Compound; Space group; System; Theory; Remark; Result; measured
Mo9NiSi6; C2; neutral silicon-on-molybdenum antisite defect (SiMo) (15-fold site), supercell size: 32 atoms; r2SCAN meta-GGA; -; "average outward breathing displacement of the defect's nearest neighbours -0.003 Å; maximum host-atom displacement 0.136 Å"; -
gamma′-Ni3Al; -; neutral nickel vacancy (VNi), nickel-rich, 32 atoms/cell; r2SCAN meta-GGA; -; ΔEf 1.88 eV; -
C40 CrSi2; P6222; -; HSE06 hybrid DFT; -; "calculated widest gap in the density of states around EF 1.235 eV; calculated electronic gap between occupied and empty levels 1.235 eV"; band gap = 0.3 eV (300 K)
Sr2MnGaO5; Ima2; neutral Ga interstitial, 36-atom cell; r2SCAN meta-GGA; -; maximum host-atom displacement 1.886 Å; -
Mg3Si2; P4/mbm; neutral krypton in an interstitial position (Kr_i), silicon-rich, 40 atoms/cell; r2SCAN+SOC; doubtful: it includes the strain energy of another functional's geometry; ΔEf 4.43 eV; -
ZnInF5; C2/c; neutral indium-on-zinc antisite defect (InZn), supercell size: 28 atoms; r2SCAN meta-GGA; -; "average outward breathing displacement of the defect's nearest neighbours 0.063 Å; maximum host-atom displacement 0.311 Å"; -
K3Ag3Os3I2Cl16; P1; dopants on nearby sites; DFT (PBEsol); -; "unit-cell parameter a 8.656 Å; lattice parameter b 9.872 Å; unit cell dimension c 9.873 Å; minimum I–I separation 3.714 Å"; -
MgVI4; P2/m; isolated sheet, 2-layer stack; rVV10; doubtful; me* 1.05 m_0; -
Ti4SnN2O; Amm2; -; r2SCAN meta-GGA; -; "unit-cell parameter a 11.83 Å; lattice parameter b 3.064 Å; unit cell dimension c 5.304 Å; ρ 6.121 g/cm^3; average nearest-neighbour interatomic distance 2.204 Å; average bond length from Sn to its 12 closest atoms 2.998 Å"; -
HfTa5W6; C2/m; neutral nitrogen in an interstitial position (N_i), 24-atom host supercell, chemical potentials taken from the elemental phases; HSE06 hybrid DFT; doubtful: it includes the strain energy of another functional's geometry; ΔEf -2.43 eV; -
Pd3Au3Ag; P6_3/m; neutral silver-on-palladium antisite defect (AgPd), supercell size: 28 atoms; r2SCAN meta-GGA; -; "average outward breathing displacement of the defect's nearest neighbours 0.013 Å; maximum host-atom displacement 0.024 Å"; -
CaMnIrGe2; I-4m2; (100)-oriented surface, thickness t = 8.0 Å; v2-sregTM; -; calculated E_gap 0.00 eV; -
B10N8AsP; C222; -; r2SCAN meta-GGA; -; V/N 7.1 Å3/atom; -
Y4Rh3Bi8; P-4m2; neutral rhodium-on-bismuth antisite defect (RhBi) (site 3 of 4), supercell size: 30 atoms; DFT-LDA; -; density of electronic states g(E) within roughly 0.4 eV on either side of the Fermi level 0.739 states/eV per atom; -
cubic Nb3Sn; -; beryllium replacing tin (BeSn), on 1 of 8 sublattice sites; HSE06 hybrid DFT; -; substitution energy E_sub 1.76 eV; -
YNiGe2; Cmcm; (100)-oriented surface, thickness t = 8.1 Å; r2SCAN meta-GGA; -; density of electronic states g(E) within roughly 0.2 eV on either side of the Fermi level 0.510 states/eV per atom; -
CaZnP; C2/m; (100)-oriented surface, thickness t = 9.6 Å; rSCAN; doubtful: it includes the strain energy of another functional's geometry; surface energy 1.07 J m⁻²; -
ZrTi2Al5; C2/m; neutral Zr vacancy, 32-atom cell; HSE12; -; density of electronic states g(E) within roughly 0.4 eV on either side of the Fermi level 0.366 states/eV per atom; -
Sr2Pt3AuGe4; P-4m2; In substituting for Au, 1 in 4; WC; -; density of electronic states g(E) within roughly 0.4 eV on either side of the Fermi level 0.439 states/eV per atom; -
Ca5Bi3O12; P-62m; neutral bismuth interstitial (Bi_i), supercell size: 40 atoms; r2SCAN+D3(BJ)+SOC; -; density of electronic states g(E) within roughly 0.4 eV on either side of the Fermi level 0.149 states/eV per atom; -
Sc7Ga3N2; Cmmm; neutral gallium-on-nitrogen antisite defect (GaN), 24-atom host supercell, chemical potentials taken from the elemental phases; SevenNet-0 (machine-learned potential); doubtful: it relaxed to a cell whose proportions differ from the given one's by over 8%; ΔEf 5.58 eV; -
Pd2InAl; -; (110)-oriented film, slab thickness of about 9 Å; DFT (PBEsol); -; work function 4.67 eV; -
CaLaPTe; R3m; (11-20)-oriented surface, thickness t = 10.8 Å; mBEEF; -; calculated E_gap 1.16 eV; -
Pt2Sn; I4/mmm; -; HSE06 hybrid DFT; -; calculated E_gap 0.00 eV; -
KRbCdSiS4; I222; -; mBJ; -; calculated E_gap 4.29 eV; -
Cu5AlP; P4/mmm; Te substituting for P, 1 in 4; DFT (PBEsol); -; density of electronic states g(E) within roughly 0.4 eV on either side of the Fermi level 0.315 states/eV per atom; -
Sr2Pt2AlGa3Si2; C2; -; PET-OMat-S (machine-learned potential); -; "Voigt–Reuss–Hill shear modulus 35.43 GPa; E_Hill 92.62 GPa; highest Γ-point phonon frequency of the simulation cell 324.2 cm^-1; enthalpy of mixing ΔH_mix from the I4mm end members SrPtAl2Si and SrPtGa2Si 2.185 meV/atom; νH 0.307; isotropic aggregate VP 4.245 km/s"; -
NbW3Mo2C3; P3m1; neutral carbon interstitial (C_i), supercell size: 36 atoms; r2SCAN-L; -; density of electronic states g(E) within roughly 0.4 eV on either side of the Fermi level 0.469 states/eV per atom; -
NiHg4; Im-3m; neutral mercury-on-nickel antisite defect (HgNi), supercell size: 25 atoms; BEEF-vdW; -; density of electronic states g(E) within roughly 0.4 eV on either side of the Fermi level 0.310 states/eV per atom; -
CrBO4; I-4; -; DFT (PBEsol); -; total magnetic moment per atom 0.17 Bohr magnetons per atom; -
GeSb2Te4; R3m; magnesium replacing germanium (MgGe), Mg doping level: 25%; PBE0; -; "calculated widest gap in the density of states around EF 0.867 eV; calculated electronic gap between occupied and empty levels 0.867 eV"; -
MnCr2TeO8; Cmmm; neutral Mn-on-Cr antisite, 24-atom cell; r2SCAN+rVV10; "not the ground state; doubtful: the average over energy may be far from the value at the Fermi level itself, and can even change the other way"; spin polarization near EF 93.00 %; -